Simulation summary

Formula & System & Functional & Remark & Quadrupole coupling C_Q of ¹⁷O [MHz] & Field-gradient asymmetry η \\
\hline
low-density a-InGaZnO4 (ρ = 5.24 g/cm³) & O atom (bonded to 2 In and 1 Ga; 3.68 Å from the defect) at an O vacancy (charge +2; the missing O was bonded to 3 In and 1 Zn; nearest metals In at 2.4 Å, In at 2.6 Å, Zn at 2.8 Å, In at 3.2 Å and Zn at 3.3 Å) & r2SCAN meta-GGA & such values missed their lab check; a learned potential made the glass; includes a lasting rearrangement of the glass & 5.11 & 0.27 \\